First-principles data

At the TM level, the (10$\bar{1}$0) face of Cd$_6$S$_2$Se$_3$Te (P31m, #157) (19.3 Å thick film) shows an IP of 5.71 eV.
At the PET-OMAD-S+D3(BJ) (machine-learned potential) level, a sheet of Hf3ZrS8 (R-3m) (1 layer) shows a formation energy of -1.56 eV/atom.
According to HSE12, the (010) face of Y$_2$Zr$_2$O$_7$ (yttrium zirconium oxide) (C2/m, #12) (4.7 Å thick film) has a calculated smallest direct gap of 4.994 eV.
At the r2SCAN meta-GGA level, the (001) face of Ti-Nb-Ru compound Ti$_5$NbRu$_6$ (Immm, #71) (6.5 Å thick film) shows a density of states within about 0.2 eV of the Fermi energy of 0.704 states/eV per atom.